Calculated properties

HSE06 predicts that Os at the Hf position in monoclinic hafnium(IV) oxide (charge +3, spin 1/2, about C1 symmetry, nucleus: O with 1 Os at 1.95 Å and 3 Hf at 2.23 to 2.37 Å, 1.95 Å from the atom with the most spin) has a site-projected net spin of p character (PAW sphere) of 0.030 electrons.
HSE06 predicts that the Ga-vacancy pair (Ga(Al)–V(Al)) in α-aluminum(III) oxide (charge 0, spin 3/2, about C1 symmetry, nucleus: O with 3 Al at 1.86 to 1.93 Å, 3.28 Å from the atom with the most spin) (remark: a state with opposed spins is lower; the ground state is unsure) has a site-projected net spin of p character (PAW sphere) of 0.636 electrons.
HSE06 gives Mg on Ga's site next to interstitial Ga in beta-Ga2O3 (space group C2/m) (charge +1, spin 1/2, on the Ga site with 6 O at a mean 2.00 Å, about C1 symmetry, nucleus: O with 3 Ga at 1.85 to 1.97 Å, 2.94 Å from the atom with the most spin) (remark: this charge is never the stable one) a site-projected net spin of p character (PAW sphere) of 0.059 electrons.
HSE06 predicts that the Ga-N pair (Ga(Zr)–N(O)) in baddeleyite (zirconium(IV) oxide) (charge -1, spin 1/2, on the O site with 3 Zr at a mean 2.09 Å, about C1 symmetry, nucleus: N with 1 Ga at 1.98 Å and 2 Zr at 2.20 to 2.21 Å, part of the defect and with the most spin) (remark: this charge is never the stable one) has a site-projected net spin of p character (PAW sphere) of 0.543 electrons.
HSE06 predicts that Li at the Al position in aluminium nitride (charge -1, spin 1/2, about C3v symmetry, nucleus: N with 4 Al at 1.89 to 1.91 Å, 2.88 Å from the atom with the most spin, mean of 3 alike) has a site-projected net spin of p character (PAW sphere) of 0.030 electrons.